First-principles data

## hexagonal Ga2S3 [P61]
HSE06 results
formation energy from the elements: -0.77 eV/atom
experiment: Ga2S3 (Cc): formation enthalpy -122.8 kcal/mol (298 K)